Relaxed structures from a DFT study of S substituting for Si at the coincidence interface of tetragonal MoSi2(110) with TiN(001)

They can include metastable forms and reference structures, such as a clean host or a free molecule. Learned potentials proposed many of the starting structures, and made any amorphous part.

A slab (Mo36N48SSi71Ti48), relaxed in r2SCAN with the first 42 atoms held:
204
Lattice="9.0347 0 0 -2.2909 11.755 0 0 0 33.37" pbc="T T F"
N 0.235 2.967 12.846
N 6.382 5.885 12.843
N 3.549 8.816 12.843
N 0.661 11.734 12.846
Ti 1.741 4.432 12.917
N 0.354 5.9 12.868
N 3.402 5.889 12.88
Ti 1.939 7.334 12.92
Ti -1.043 7.367 12.92
N 0.542 8.801 12.868
N 6.528 8.812 12.88
Ti -0.845 10.269 12.917
Ti 4.832 4.366 12.992
Ti 7.868 4.489 12.969
Ti 2.062 10.212 12.969
Ti 5.098 10.335 12.992
Ti 4.453 1.366 13.128
Ti 7.769 1.58 13.128
N 3.169 2.985 13.073
N 6.285 2.974 13.062
N -2.274 11.716 13.073
N 3.646 11.727 13.062
Ti 4.965 7.35 13.192
Ti 1.593 1.473 13.319
Si 2.808 0.728 15.532
Si 0.379 2.218 15.532
Mo 2.753 3.388 15.46
Mo 7.155 3.435 15.546
Si 0.463 4.778 15.491
Si 2.681 6.053 15.543
Si 7.25 8.648 15.543
Si 0.433 9.923 15.491
Mo -1.858 11.313 15.46
Mo 2.775 11.266 15.546
Si 4.943 4.86 15.604
Si 7.207 6.079 15.554
Si 2.724 8.622 15.554
Si 4.988 9.841 15.604
Si 7.232 0.849 15.675
Si 4.99 2.097 15.675
Mo 0.448 7.35 15.706
Mo 4.965 7.35 15.801
S 6.198 2.903 3.959
Ti 6.199 2.931 6.087
N 1.588 1.468 6.534
N 1.782 4.41 6.546
N -1.058 7.344 6.535
N 1.956 7.35 6.535
N 4.966 7.344 6.502
N -0.882 10.29 6.545
N 2.134 10.298 6.538
N 4.602 1.468 6.603
N 7.607 1.479 6.63
N 4.795 4.399 6.611
N 7.802 4.411 6.571
N 5.143 10.299 6.553
Ti 0 0.002 6.726
Ti 3 0.004 6.71
Ti 6.024 0.025 6.725
Ti 0.16 2.93 6.705
Ti 3.204 2.935 6.72
Ti 0.37 5.88 6.686
Ti 3.377 5.881 6.689
Ti 6.376 5.855 6.682
Ti 0.539 8.828 6.69
Ti 3.555 8.828 6.689
Ti 6.551 8.815 6.692
N 3.011 0.01 8.697
N 6.018 0.008 8.733
N 9.027 0.015 8.723
Ti 1.587 1.464 8.704
N 0.18 2.941 8.695
N 3.188 2.933 8.721
Ti 1.791 4.421 8.724
Ti 4.817 4.375 8.736
Ti 7.744 4.358 8.713
N 0.352 5.869 8.66
N 3.385 5.87 8.676
N 6.379 5.874 8.674
Ti 1.957 7.349 8.714
Ti 4.957 7.34 8.667
Ti -1.051 7.353 8.711
N 0.539 8.822 8.665
N 3.556 8.826 8.677
N 6.55 8.815 8.683
Ti -0.894 10.28 8.733
Ti 2.134 10.297 8.711
Ti 5.152 10.301 8.743
Ti 4.657 1.515 8.758
Ti 7.582 1.494 8.752
N 6.201 2.935 8.785
Ti 0.013 0.03 10.846
Ti 3.004 0.035 10.815
Ti 0.182 2.915 10.806
Ti 3.18 2.916 10.829
N 1.788 4.414 10.849
Ti 0.355 5.875 10.778
Ti 3.423 5.909 10.821
Ti 6.371 5.885 10.81
N 1.954 7.342 10.836
N 4.965 7.348 10.834
N -1.06 7.355 10.835
Ti 0.541 8.829 10.774
Ti 3.56 8.811 10.81
Ti 6.506 8.788 10.817
Ti 5.997 0.012 10.869
N 1.593 1.473 10.874
N 4.609 1.481 10.939
N 7.615 1.468 10.942
N 4.793 4.393 10.889
N 7.797 4.405 10.865
N -0.891 10.287 10.852
N 2.129 10.293 10.862
N 5.141 10.307 10.888
Ti 6.224 2.931 10.956
Si 6.106 0.144 17.831
Si 1.582 0.163 17.772
Mo 3.839 1.458 17.797
Mo 8.381 1.486 17.796
Si 1.604 2.781 17.774
Si 6.114 2.8 17.833
Si -0.691 4.094 17.781
Si 3.816 4.072 17.78
Mo 1.576 5.36 17.826
Si -0.677 6.697 17.824
Si 1.571 8.002 17.824
Mo -0.682 9.339 17.826
Si 1.586 10.605 17.782
Si 6.114 10.628 17.781
Mo 6.101 5.361 17.857
Si 3.817 6.698 17.87
Si 6.112 8.001 17.871
Mo 3.828 9.338 17.857
Si 2.73 0.82 20.09
Si 7.253 0.828 20.092
Si 0.453 2.123 20.09
Si 4.966 2.116 20.089
Mo 2.715 3.418 20.07
Mo 7.237 3.421 20.075
Si 0.457 4.735 20.08
Si 4.974 4.738 20.086
Si 2.691 6.03 20.093
Si 7.215 6.036 20.096
Mo 0.445 7.35 20.085
Mo 4.963 7.351 20.096
Si 2.712 8.661 20.093
Si 7.237 8.668 20.094
Si 0.433 9.962 20.079
Si 4.954 9.96 20.083
Mo -1.821 11.278 20.069
Mo 2.69 11.278 20.079
Mo 8.372 1.461 22.337
Si 1.594 2.781 22.347
Si 6.114 2.781 22.347
Mo 1.579 5.391 22.328
Mo 6.09 5.392 22.335
Si -0.678 6.698 22.347
Si 3.845 6.695 22.348
Si 1.566 8 22.346
Mo -0.687 9.312 22.337
Mo 3.832 9.312 22.336
Si 1.575 10.621 22.35
Si 6.093 10.626 22.349
Si 1.589 0.163 22.353
Si 6.109 0.165 22.361
Mo 3.855 1.474 22.35
Si -0.689 4.074 22.368
Si 3.836 4.078 22.356
Si 6.086 7.999 22.35
Mo 7.262 3.446 24.543
Si 2.75 0.838 24.645
Si 0.442 2.118 24.643
Mo 2.704 3.44 24.58
Si 0.46 4.746 24.615
Si 2.696 6.036 24.608
Si 7.204 6.024 24.631
Mo 4.964 7.342 24.577
Mo 0.44 7.36 24.577
Si 2.712 8.66 24.615
Si 7.231 8.664 24.627
Si 0.423 9.962 24.637
Si 4.946 9.952 24.623
Mo -1.819 11.268 24.59
Mo 2.696 11.25 24.589
Si 7.238 0.854 24.67
Si 4.982 2.128 24.676
Si 4.998 4.708 24.66
Si 1.573 0.208 26.836
Mo 3.863 1.488 26.801
Mo 8.355 1.461 26.812
Si -0.697 4.066 26.818
Mo 1.56 5.414 26.752
Mo 6.078 5.358 26.806
Si -0.662 6.714 26.84
Si 3.833 6.69 26.832
Si 6.067 7.923 26.837
Si 1.542 7.985 26.84
Mo -0.703 9.325 26.785
Mo 3.84 9.266 26.764
Si 6.082 10.61 26.843
Si 6.095 0.101 26.896
Si 1.596 2.838 26.86
Si 3.78 4.098 26.88
Si 1.612 10.617 26.863
